formula  space group  system  method  result  experiment
Sr3BN3  P63/m  -  DFT-r2SCAN  crystallographic density Dx 4.37 g/cm3; decomposition energy (negative if stable) 133 meV per atom; energy of cohesion 4.68 eV/atom  -
CsCl-type LaAg  Pm-3m  -  DFT-r2SCAN  crystallographic density Dx 7.37 g/cm3; decomposition energy (negative if stable) 8 meV per atom; energy of cohesion 3.66 eV/atom; density of states at the Fermi level 0.75 per eV per atom  -
RbKBi2O6  R3  -  DFT-r2SCAN  crystallographic density Dx 5.97 g/cm3; decomposition energy (negative if stable) 3 meV per atom; energy of cohesion 3.59 eV/atom  -
ZrBr  R-3m  -  r2SCAN+rVV10  crystallographic density Dx 5.66 g/cm3; decomposition energy (negative if stable) -55 meV per atom; energy of cohesion 4.91 eV/atom; density of states at the Fermi level 0.16 per eV per atom  -
Hg7P4Cl6  Pa-3  -  r2SCAN+rVV10  crystallographic density Dx 6.89 g/cm3; decomposition energy (negative if stable) -1 meV per atom; energy of cohesion 2.17 eV/atom  -
LiCu3SiS4  Pnma  -  r2SCAN+rVV10  crystallographic density Dx 4.03 g/cm3; energy of cohesion 4.11 eV/atom  -
Li2Nb2Rh3  I4/mmm  -  r2SCAN+rVV10  crystallographic density Dx 8.18 g/cm3; decomposition energy (negative if stable) 117 meV per atom; energy of cohesion 5.19 eV/atom; density of states at the Fermi level 0.85 per eV per atom  -
ScHf10N12  R3m  -  DFT-r2SCAN  crystallographic density Dx 12.25 g/cm3; decomposition energy (negative if stable) 74 meV per atom; energy of cohesion 7.31 eV/atom; density of states at the Fermi level 0.11 per eV per atom  -
Pb2Al2O5  Ima2  -  DFT-r2SCAN  crystallographic density Dx 7.97 g/cm3; decomposition energy (negative if stable) 155 meV per atom; energy of cohesion 5.24 eV/atom  Pb2Al2O5 (cubic): density 6650 kg/m³
Ag3TaS4  I-42m  -  r2SCAN+rVV10  crystallographic density Dx 6.12 g/cm3; energy of cohesion 4.28 eV/atom  -
Ba3Al2Si2H2  R-3m  -  r2SCAN+rVV10  crystallographic density Dx 3.87 g/cm3; energy of cohesion 3.68 eV/atom; density of states at the Fermi level 0.358 per eV per atom  -
K3TiF7  R-3m  -  DFT-r2SCAN  crystallographic density Dx 2.65 g/cm3; decomposition energy (negative if stable) 39 meV per atom; energy of cohesion 4.60 eV/atom  -
Cs3Cu4Se4  C2/m  -  DFT-PBE  crystallographic density Dx 5.03 g/cm3; decomposition energy (negative if stable) 0 meV per atom; energy of cohesion 3.05 eV/atom; density of states at the Fermi level 0.21 per eV per atom  -
WMo7N12  P1  -  DFT-r2SCAN  crystallographic density Dx 8.50 g/cm3; energy of cohesion 5.75 eV/atom; density of states at the Fermi level 0.04 per eV per atom  -
rhombohedral Ni3S2  -  -  DFT-PBE  crystallographic density Dx 5.91 g/cm3; decomposition energy (negative if stable) -56 meV per atom; energy of cohesion 4.45 eV/atom; density of states at the Fermi level 0.42 per eV per atom  density 5.867 g/cm³ (heazlewoodite, rhombohedral, 298 K), cohesive energy 4.3 eV per atom
LiAlO2  P-3m1  -  DFT-r2SCAN  crystallographic density Dx 3.40 g/cm3; decomposition energy (negative if stable) 28 meV per atom; energy of cohesion 5.65 eV/atom  LiAlO2 (phase not stated): density 2.554 g/cm³
CoBe  Pm-3m  no spin  DFT-PBE  crystallographic density Dx 6.49 g/cm3; energy of cohesion 4.67 eV/atom; density of states at the Fermi level 1.27 per eV per atom  CoBe (Pm-3m): density 6.307 g/cm³ (X-ray density)
NaYO2  R-3m  -  DFT-r2SCAN  crystallographic density Dx 4.34 g/cm3; decomposition energy (negative if stable) 10 meV per atom; energy of cohesion 5.76 eV/atom  -
AgBe71  P-62m  -  DFT-PBEsol  crystallographic density Dx 2.15 g/cm3; density of states at the Fermi level 0.08 per eV per atom  -
tetragonal LiInO2  -  -  DFT-r2SCAN  crystallographic density Dx 5.86 g/cm3; decomposition energy (negative if stable) -42 meV per atom; energy of cohesion 4.36 eV/atom  -
Mg2TiO3  P63/mmc  -  DFT-r2SCAN  crystallographic density Dx 4.29 g/cm3; decomposition energy (negative if stable) 39 meV per atom; energy of cohesion 5.65 eV/atom  -
α-PbO2  Pbcn  -  optB86b-vdW  crystallographic density Dx 9.44 g/cm3; decomposition energy (negative if stable) -18 meV per atom; density of states at the Fermi level 0.06 per eV per atom  density 9.8 g/cm³ (α (columbite), X-ray)
α-Sr3(PO4)2  -  -  r2SCAN+rVV10  crystallographic density Dx 4.59 g/cm3; decomposition energy (negative if stable) -63 meV per atom; energy of cohesion 5.97 eV/atom  density 4.53 g/cm³ (trigonal)
Mg10Pd9Au2  I4mm  -  DFT-r2SCAN  crystallographic density Dx 7.89 g/cm3; decomposition energy (negative if stable) 11 meV per atom; energy of cohesion 3.58 eV/atom; density of states at the Fermi level 0.34 per eV per atom  -